Computed values

crystal & method & remark & result \\
\hline
the reaction cyclo[C(C(C)(CH3))CCHC(CH3)(O)CHCH]* + O* → cyclo[C(C(C)(CH2))CCHC(CH3)(O)CHCH]* + OH* on Ru(10-11) & harmonic transition-state theory on RPBE//rev-vdW-DF2 & - & log10 of the forward rate constant in s⁻¹ at 200 °C, per site at unit coverages -2.8; log10 of the forward rate constant in s⁻¹ at 300 °C, per site at unit coverages -0.1; log10 of the forward rate constant in s⁻¹ at 400 °C, per site at unit coverages 1.8; log10 of the reverse reaction rate per site in s⁻¹ at unit coverages and 300 °C 5.1 \\
reaction MoCp2Cl* + Al(CH3)3Cl* → Mo(CH3)Cp2Cl* + Al(CH3)2Cl* on Mo(110) & harmonic transition-state theory on r²SCAN+rVV10//rev-vdW-DF2 & the same calculation in rev-vdW-DF2 missed its lab check on barriers; a pose with a barely broken bond is lower; close to its periodic image, so may depend on the cell's size; the barrier may be far too high, as the path may not begin at the reactant's lowest pose; only an estimate, as no saddle converged & log10 of the forward rate constant in s⁻¹ at 200 °C, per site at unit coverages -11.7; log10 of the forward rate constant in s⁻¹ at 300 °C, per site at unit coverages -7.7; log10 of the forward rate constant in s⁻¹ at 400 °C, per site at unit coverages -4.9 \\
surface reaction CH$_3$O_ads → HCHO_ads + H_ads on single-crystal Rh(111) & harmonic transition-state theory on rev-vdW-DF2 & this method missed its lab check on barriers & log10 of the forward rate constant in s⁻¹ at 200 °C 7.9; log10 of the forward rate constant in s⁻¹ at 300 °C 8.7; log10 of the forward rate constant in s⁻¹ at 400 °C 9.3; log10 of the reverse reaction rate per site in s⁻¹ at unit coverages and 300 °C 6.9 \\
surface reaction BH$_2$Cl_ads → BHCl_ads + H_ads on single-crystal Ir(111) & harmonic transition-state theory on rev-vdW-DF2 & this method missed its lab check on barriers; only an estimate, as no saddle converged & log10 of the forward rate constant in s⁻¹ at 200 °C 10.1; log10 of the forward rate constant in s⁻¹ at 300 °C 10.6; log10 of the forward rate constant in s⁻¹ at 400 °C 10.9; log10 of the reverse reaction rate per site in s⁻¹ at unit coverages and 300 °C 9.8; log10 of the reactive uptake coefficient per gas-surface collision at T = 300 °C 0.0 \\